DFT results

1. wurtzite AlN in P63mc, Os on Al's site, charge +2, spin 1/2, about Cs symmetry, nucleus: N with 3 Al at 1.95 to 1.96 Å and 1 Os at 2.01 Å, 2.01 Å from the atom with the most spin: PBEsol on HSE06 geometries ¹⁴N isotropic hyperfine coupling constant -0.38 MHz, ¹⁴N anisotropic hyperfine constant b (A∥ = a + 2b) 3.64 MHz, ¹⁴N nuclear quadrupole coupling constant 2.36 MHz, atomic spin population (Voronoi partitioning) 0.066 electrons
2. h-BN in P63/mmc, Be on B's site next to a vacancy of B, at the measured lattice, charge -1, spin 1/2, about C1 symmetry, nucleus: N with 3 B at 1.43 to 1.45 Å, 2.36 Å from the atom with the most spin: r2SCAN on HSE06 geometries (remark: in a test radical the isotropic part was over 25% off the all-electron value) ¹⁴N isotropic hyperfine coupling constant 15.3 MHz, ¹⁴N anisotropic hyperfine constant b (A∥ = a + 2b) 2.98 MHz
3. hexagonal gallium nitride, calcium atom occupying a gallium lattice site paired with a boron atom occupying a gallium lattice site, charge 0, spin 1/2, about Cs symmetry, nucleus: N with 3 Ga at 1.96 Å, with the most spin: r2SCAN on HSE06 geometries (remark: in a test radical the isotropic part was over 25% off the all-electron value) ¹⁴N isotropic hyperfine coupling constant 55.6 MHz, ¹⁴N anisotropic hyperfine constant b (A∥ = a + 2b) 36.6 MHz